{"formula": "underdense amorphous InGaZnO4 of density 5.53 g/cm³", "case": "In atom (bonded to 6 O; 3.33 Å from the defect) at two interstitial H from a split H2 (charge 0; as one H on metal and a hydroxyl; the metals nearest to either H are Zn at 1.6 Å, Ga at 2.4 Å, Zn at 2.5 Å, Ga at 2.6 Å and Zn at 2.7 Å)", "xc": "r²SCAN", "remark": "such values missed their lab check, which had only other elements; a learned potential made the glass", "indium-115 quadrupolar coupling C_Q [MHz]": 138, "quadrupolar asymmetry": 0.81}
{"formula": "zinc-blende GaSb", "sg": "F-43m", "case": "O on Sb's site, net spin 0 μB at charge +1 and 1 μB at charge 0", "xc": "DD-r2SCAN + one-dimensional multiphonon theory with HSE06 coupling", "remark": "one charge is never the lowest (negative U); such values missed their lab check badly, and real capture can be far faster", "electron capture cross-section σn at 300 K via direct multiphonon emission, defect charge q = +1 before capture [cm²]": 7.3e-14}
{"formula": "the gas-phase oxidative addition MoCl4 + Cl2 → MoCl6", "xc": "transition-state theory with Eckart tunneling on ωB97M-V//ωB97X-D3(BJ)", "remark": "this method missed its lab check on rates; needs a change of spin, so may be far slower; may be far slower at low pressure; a path in another spin may be far faster", "base-10 logarithm of the probability of reaction per collision on the triplet surface at 100 °C in the high-pressure limit": -17.9, "base-10 logarithm of the probability of reaction per collision on the triplet surface at 200 °C in the high-pressure limit": -15.0, "base-10 logarithm of the probability of reaction per collision on the triplet surface at 300 °C in the high-pressure limit": -13.0, "base-10 logarithm of the probability of reaction per collision on the triplet surface at 400 °C in the high-pressure limit": -11.6}
{"formula": "monoclinic hafnia", "sg": "P2_1/c, no. 14", "case": "Li_i–Ti_Hf, charge -1, spin 1, about C1 symmetry, nucleus: Li with 5 O at 1.88 to 2.14 Å, 1 Ti at 2.31 Å and 1 Hf at 2.67 Å, part of the defect, 2.31 Å from the atom with the most spin", "xc": "r2SCAN on HSE06 geometries", "a_iso(⁷Li) [MHz]": 7.41, "anisotropic ⁷Li hyperfine constant b (A∥ = a + 2b) [MHz]": 2.55, "nuclear quadrupole coupling constant of lithium-7 [MHz]": -0.25, "local spin population from Voronoi analysis [electrons]": 0.045}
{"formula": "AlH2(N(CH3)2) adsorbed on Al-terminated D023-ZrAl3(110)", "xc": "rev-vdW-DF2", "shortest Al_ads–Al_surf distance [angstrom]": 2.71, "shortest Al-Zr distance (adsorbate Al, surface Zr) [angstrom]": 2.91, "shortest N-Al distance (adsorbate N, surface Al) [angstrom]": 2.01, "shortest H-Al distance (adsorbate H, surface Al) [angstrom]": 1.74, "d(Al–N) in the adsorbate [angstrom]": 1.99, "d(C–N) in the adsorbate [angstrom]": 1.48}
{"formula": "InGaZnO4 (R3m) with Re on 11.1% of the In sites (1.4×10²¹ cm⁻³)", "case": "crystal with Ga and Zn in separate layers, periodic array of neutral dopants, at the undoped r2SCAN lattice, no spin-orbit coupling", "xc": "TASK on r2SCAN geometries", "remark": "not checked against measurements", "Fermi level position above the CBM (pristine host, same electron density, compensating jellium) [eV]": 1.261}
{"formula": "first transition state in the aqueous oxidation of the Ge-Si bond of Ge(SiH3)2(OH)-SiH3 (a cluster model of SiGe) by H2O2 with HCl", "case": "3 further explicit waters, etchant at 1 mol/L, its parts already together, multistep oxidation; at this point: Si-O forms and H transfer", "xc": "ωB97M-V/SMD//B3LYP-D4", "Ge(central)–Si(leaving) Wiberg index": 0.90, "charge of the central Ge in Knizia's intrinsic atomic orbital scheme [e]": 0.20, "IAO-derived partial atomic charge on the Si being displaced [e]": 0.58}
{"formula": "amorphous silicon oxyfluoride (SiOF) whose F atomic fraction is 7% (represented by Si36F8O68)", "case": "reaction Si-O + HBr → Si-Br + H-O of one molecule with one Si-O bond, host alone without the guest molecule, one representative 1.62 Å bond in a 142° Si–O–Si linkage, with 4 O ligands on the Si to be attacked and 2 Si on the leaving O", "xc": "r2SCAN+rVV10", "remark": "the glass is a bond-switching model", "Bader charge on the attacked Si atom [e]": 3.28, "net Bader charge on the departing O [e]": -1.63}
{"formula": "α-quartz silica", "case": "Va_Si–Sn_Si, total magnetization (μB): 0 for q = -2, 1 for q = -3", "xc": "r²SCAN", "remark": "the same atoms are lower as another defect; it has rearranged away from the named sites; one charge is never the lowest (negative U); an unsure charge correction; this method missed its lab check", "(2-/3-) thermodynamic transition level above the valence band edge [eV]": 5.94, "(2-/3-) thermodynamic transition level below the conduction band edge [eV]": 0.67}
{"formula": "anatase-type TiO2 containing 1 interstitial H and 1 Ti-site B for every 16 formula units", "case": "stress-free P1 structure, lowest-energy arrangement identified, parent anatase axes, a ≤ b", "xc": "PBEsol on r2SCAN+rVV10 geometries", "remark": "not checked against measurements", "average Born effective charge of Ti along the a axis [e]": 6.47, "mean Ti BEC along b [e]": 6.28, "mean Born effective charge Z*cc of Ti [e]": 5.55, "average Born effective charge of B along the a axis [e]": 2.27, "mean B BEC along b [e]": 2.99, "mean Born effective charge Z*cc of B [e]": 2.83}
{"formula": "5-atom Co cluster on the bare, p(2×2)-reconstructed Si(100) surface with buckled dimers", "case": "putative global minimum, unreacted with the surface", "xc": "rev-vdW-DF2", "remark": "the same calculation in r2SCAN+rVV10 missed its lab check; an atom lies within the surface; the intact adatom is only metastable; rests on an intact structure that is metastable against reacting with the surface", "Eb = [n E_adatom/slab − E_cluster/slab − (n − 1) E_slab]/n [eV]": 0.38}
{"formula": "monoclinic zirconium dioxide", "sg": "P2_1/c, no. 14", "case": "Sc_Zr–N_O, charge +1, at a 3-fold site of O, C1 symmetry, local vibrational mode: the only one, mainly a stretch of O-N", "xc": "r²SCAN", "KE(defect N)/KE(mode)": 0.55, "mode kinetic energy fraction on O at 1.39 Å from the defect's N": 0.44}
{"formula": "α-AlF3(01-12) at its sixfold site", "case": "reaction Al(NMe2)* + F* + Ga(NMe2)3(g) → Al(NMe2)2* + GaF(NMe2)2(g) at a top Al atom (originally bonded to 6 F), 1.92 nm² cell", "xc": "ωB97M-V//r2SCAN+rVV10", "remark": "not checked against measurements; a state may be metastable", "reaction energy of ligand uptake [eV]": 0.49}
{"formula": "the reaction Ta(CH3)3Cl2* → Ta(CH3)3Cl* + Cl* on Si-terminated TaSi2(10-12) precovered with 17.7 Ta per nm²", "case": "1.53 nm² cell", "xc": "harmonic transition-state theory on rev-vdW-DF2", "remark": "this method missed its lab check on clean surfaces' barriers; the layer has a lower arrangement that the search missed; the barrier may be far too high, as the path may not begin at the reactant's lowest pose; the surface itself rearranges; may be too fast, as any rise to the separated fragments isn't counted", "log10 of the reaction probability per incident gas molecule at 300 °C": 0.0}
{"formula": "ordered In0.25Al0.75P", "sg": "P-43m, no. 215", "case": "Ti_i, ordered phase of the alloy", "xc": "DD-RSH-CAM", "remark": "a lower state may be missing; a further charge may be stable; this method missed its lab check", "most positive thermodynamically stable charge state [e]": 3, "lowest stable charge state q [e]": 0.00}
{"formula": "PH3 on a suspended single layer of MoSe2", "case": "molecularly adsorbed at 0.66 per nm²", "xc": "rev-vdW-DF2//r2SCAN+rVV10", "remark": "not checked against measurements", "adsorption energy, negative when adsorption is favourable [eV]": -0.18}